Formula  Space group  Case  Theory  Remark  Result
zinc-blende cadmium telluride  F-43m, #216  Zn atom occupying a Cd lattice site, neutral defects at 1e20 cm⁻³  r2SCAN + T-matrix and Boltzmann transport  this method missed its lab check; a lower structure may have been missed; this charge state may not be the stable one  phonon thermal conductivity at 300 K with the defect's mass mismatch but unchanged force constants 5.88 W/mK; lattice thermal conductivity κ_L at 300 K including only the force-constant perturbation of the defect 5.78 W/mK
post-reaction complex for the gas-phase ligand metathesis TiBr4 + Al(C2H5)3 → Ti(C2H5)Br3 + Al(C2H5)2Br  -  singlet state  ωB97M-V//ωB97X-D3(BJ)  not checked against measurements  298 K enthalpy referenced to the isolated reactants -99.2 kJ mol⁻¹
β-Ga2O3  C2/m  Te on O's site, on the O site with 3 Ga neighbours at a mean 1.91 Å, net spin 0 μB at charge +4 and 1 μB at charge +3  DFT-HSE06  the same atoms are lower as another defect; a lower electronic state was found; one charge is never the lowest (negative U); such energies were too low in their lab check  E_opt (vertical), electron photoionization to the conduction band from charge +3 4.14 eV
clean (100)-oriented TiN surface  -  reaction Ru(dmbd)(CO)3 → Ru(CO)3* + dmbd* (Ru(dmbd)(CO)3 = tricarbonyl(2,3-dimethylbutadiene)ruthenium) at a full inhibitor layer of ethanol (bound by EtOH → C2H5O* + ½ H2; 6.7 per nm²), surface cell area 1.78 nm², p = 10 Pa  transition-state theory on optB88-vdW//r2SCAN+rVV10  not checked against measurements; from a constrained structure, not a true saddle; with estimated vibrations  log10 of the forward rate constant from the adsorbed state (s⁻¹) at 250 °C -33.2
Al3Ti (titanium trialuminide)  I4/mmm, #139  site-exchange disorder, D0₂₂ structure, long-range order parameter S = 0.50, with 1 for perfect order and 0 for a random alloy  DFT-PBEsol  a cell changed shape, which a film might not allow  root-mean-square displacement of atoms from their ideal lattice positions 0.08 Å; largest principal strain against the perfect crystal at equal volume (in any cell, uncertain by up to 2 points) 5.5 %
bare Mo(110)  -  ordered monolayer of the sulfonic acid C8H18O3S (R-SO3H → RSO3* + ½ H2, R = octyl)  optB88-vdW on rev-vdW-DF2 geometries  this kind of calculation missed its lab check  packing density with the lowest energy per molecule among 3.58, 4.09 and 4.77 4.77 molecules/nm²
gaseous SiMe2(iPr)⁻  -  singlet, anion of: isopropyldimethylsilicon  ωB97X-D3(BJ)  -  shortest center-to-ligand Si-C distance 1.950 Å; longest center-to-ligand Si–C distance 1.960 Å; minimum C-Si-C angle 97 deg; ∠(C–Si–C)_max 98 deg
(100)-oriented 180° domain boundary in polar orthorhombic ZrO2, space group Pca2_1  -  tetragonal mode not reversed, polar layers shifted ½ cell, strain ⊥ P: 0% along a, -3% along b  DFT-r2SCAN  not checked against measurements  E_DW 439.8 mJ/m²; DW motion barrier for a uniform one-step displacement of the whole wall, O confined to its cation tetrahedron 10.2 mJ/m²; cross-wall polarization change (O staying in its cation tetrahedron) 116.6 μC cm⁻²
NH on NH-precovered Rh(111) (precoverage 7.9 nm⁻²)  -  1.01 nm² of surface per periodic cell  r2SCAN+rVV10//rev-vdW-DF2  the same calculation in rev-vdW-DF2 missed its lab check on clean surfaces; the slab's lower magnetic state isn't used  formation energy (reference species: NH3(g), H2(g)) 1.12 eV; change in adsorption energy relative to the clean surface (positive = weaker binding) 1.40 eV
rutile-type TiO2  -  (101) film commensurately strained to RuO2, P21/c symmetry, axes in the ideal rutile setting  PBEsol on r2SCAN+rVV10 geometries  not checked against measurements  average BEC of Ti along a 6.53 e; avg. Ti Born effective charge (BEC, bb component) 6.22 e; Born effective charge along c averaged over all Ti ions 7.59 e; average BEC of O along a -3.26 e; avg. O Born effective charge (BEC, bb component) -3.11 e; Born effective charge along c averaged over all O ions -3.79 e
SiCl2I(ads) → SiCl2(ads) + I(ads) on Si-terminated tetragonal MoSi2(112)  -  -  harmonic transition-state theory on RPBE//rev-vdW-DF2  -  log10(k_f/s⁻¹) at 200 °C 7.3; log10(k_f/s⁻¹) at 300 °C 8.2; log10(k_f/s⁻¹) at 400 °C 8.8; 300 °C reverse rate constant per site at unit coverages, log10(k/s⁻¹) 5.9
gaseous GeF(NH2)2  -  name: diamidofluorogermanium  ωB97X-D3(BJ)  -  zero-point energy 1.463 eV; minimum harmonic frequency ω_min 149 1/cm; highest harmonic frequency 3670 1/cm